palladium diantimonide (PdSb2) [Pnnm, #58], +1.2% [010] uniaxial strain by hybrid DFT (HSE06) -> lowest optical phonon frequency at Γ (imaginary shown as negative) 70.82 cm^-1
Ag2RhCu [P4mm, #99] by DFT (LDA) -> net magnetic moment μ 0.00 μB/atom